* TaNb3C4 [Pmm2], Mo substituting for Ta, 1 in 4: r²SCAN (remark: doubtful: it includes the strain energy of another functional's geometry) energy of substitution 1.29 eV
* ordered Ge0.2Si0.8 [No. 12], bismuth incorporated on the germanium sublattice, site fraction 1/6: PET-OMat-S (machine-learned potential) energy of substitution 1.67 eV